First-principles data

crystal, system, functional, remark, result
a Ge vacancy near the interface of GeO2 on Ge(001), "0.9 Å into the Ge from interface 1, at a site bonded to 2 Ge + 2 O, Fermi level at the VBM of Ge, against Ge", DFT (r2SCAN), one site in one model; includes a wider rearrangement of the stack; the carrier is trapped on other atoms nearby; not converged with the cell's size; not checked against measurements, formation energy (charge -1) 1.95 eV
OCCH₂CC(O)O/Ir(100), -, rev-vdW-DF2, this method missed its lab check, "formation energy (against H2O(g), CH4(g) and H2(g)) 4.44 eV"